With PBE, we obtain for the (11-20) surface of wurtzite GaAs (P63mc) (6.1 Å film) an ionization potential of 5.3 eV. Experiment gives GaAs (F-43m) an ionisation energy of 5.5 eV (photoemission threshold). With rev-vdW-DF2, we obtain for a sheet of Al8Te2Se3S3 (Cm) (2 layers) (remark: doubtful) an ionization potential of 5.3 eV.